Within PBEsol, a neutral V$_{\mathrm{Ge}}$ center (site 5 of 7) in tetragonal Ge$_{13}$C (I-4m2) (28-atom supercell) is found to have a near-Fermi-level density of states (DOS, window half-width ≈ 0.4 eV) of 0.235 states/eV per atom.
The (010) surface plane of monoclinic HgMg$_{2}$Se$_{3}$ (Cc) (film thickness 12.7 Å) was studied in PBEsol, where its surface energy γ equals 0.4 J m⁻².